First-principles data

crystal	space group	case	functional	cleaving energy [J/m^2]
ordered AlSe₀.₅S₀.₅	R3m, No. 160	ultrathin sheet, 2L	PBEsol+D3	0.3
NbWSe₃S	Cm, No. 8	ultrathin sheet, layer number N = 1	PBE+D3(BJ)	0.6
ordered Sn₀.₅Ge₀.₅S₀.₂₅Se₀.₇₅	Pm, No. 6	ultrathin sheet, 2L	rev-vdW-DF2	0.6
ordered GaTe₀.₅Se₀.₅	R3m, No. 160	ultrathin sheet, 2L	PBE+D3(BJ)	0.3